Computed values

crystal, space group, case, functional, result
MnCl2Br2, P-1, -, DFT-r2SCAN, calculated widest DOS gap near the Fermi level EF 0.444 eV; calculated E_gap (HOMO-LUMO) 0.444 eV
monoclinic ZnBF5, "C2/c, No. 15", "Ag replacing Zn (Ag_Zn), substituted fraction x = 1/4", revPBE0, calculated widest DOS gap near the Fermi level EF 4.279 eV; calculated E_gap (HOMO-LUMO) 3.943 eV; net μ_spin per cell 1 μB; maximum local spin moment 0.656 μB